Compound, Symmetry, Method, Computed difference between the minimum direct gap and the fundamental band gap of the freestanding monolayer [eV], IP of the freestanding monolayer [eV], ΔE_vac across an isolated layer [eV], Computed band gap increase from bulk to freestanding monolayer [eV], Isolated-layer net areal moment density m/A [μB per nm²]
NbVO5, "Cmcm, #63", r2SCAN+rVV10, 0.26, 8.82, 0.00, 0.06, 0